According to r2SCAN+SOC, Au-site Zn in Ni2AuSn4 [R-3m] (1 out of 4) has an electronic DOS in a window of about ±0.4 eV centered on the Fermi energy of 0.364 states/eV per atom.

At the GAM level, the (10-11) surface of ScInO [R-3m] (11.8 Å film) (remark: doubtful) shows an electronic DOS in a window of about ±0.2 eV centered on the Fermi energy of 0.298 states/eV per atom.

At the r2SCAN meta-GGA level, Ir3Co2(10-11) surface [R-3m] (t_film = 4.6 Å) shows a specific surface energy of 2.77 J/m².

At the r2SCAN meta-GGA level, ordered Hf0.5Ti0.5MoN2(010) surface [C2/m] (t_film = 5.8 Å) shows a specific surface energy of 2.10 J/m².

At the r2SCAN+rVV10 level, Cd-site Tl in BeCd3Se4 [P-43m] (1 out of 12) shows a total spin magnetic moment of the cell of 0.926 μ_B and a maximum spin magnetic moment on a single atom of 0.178 μ_B.

According to r2SCAN meta-GGA, O-site P (next to 3 Al and 1 Mg) in ordered MgGa0.5Al1.5O4 [R3m] (1 out of 32) has a cell parameter a of 5.766 Å, a lattice parameter c of 14.36 Å, an average nearest-neighbor distance at the 4-coordinate dopant site of 2.350 Å and a relative change in volume per atom of 2.952 %.

At the r2SCAN meta-GGA level, a (110) surface slab of Ta8Zn (roughly 14 Å in thickness, outermost Ta sites occupied by Ti) (remark: doubtful) shows a workfunction of 3.85 eV.

At the GGA-PBEsol level, a (110) surface slab of ZrPd2In (roughly 9 angstroms thick) shows a theoretical band gap of 0.00 eV.

At the evGW@r2SCAN level, ordered In0.75Al0.25As0.75Sb0.25 [Pm] shows a theoretical maximum gap around the Fermi energy of 0.495 eV and a theoretical ε(lowest unoccupied) − ε(highest occupied) of 0.495 eV.

According to PET-OMat-S (machine-learned potential), VCrFe4Pt18 [I4/mmm] (remark: not the ground state) has a S-wave velocity of the polycrystalline material of 2.157 km/s and an elastic-constant Debye temperature T_D of 292.2 K.

According to DFT-LDA, Ir8Ni [I4/mmm] (remark: without LO-TO splitting) has a highest Γ-point phonon frequency of 204 cm⁻¹.

At the HSE06 hybrid DFT level, Mg2Pd3Sn3(10-11) surface [P63/mcm] (t_film = 10.9 Å) shows a theoretical band gap of 0.00 eV.